{"compound": "Ag3Au3In2", "space_group": "P-6m2, no. 187", "method": "LDA", "remark": "doubtful: it includes the strain energy of another functional's geometry", "E_f [eV/atom]": -0.11}
{"compound": "NaAgCl2", "space_group": "P4/mmm, no. 123", "system": "3/3 superlattice", "method": "PET-MAD-S 1.6+D3(BJ) (machine-learned potential)", "E_f [eV/atom]": -1.42}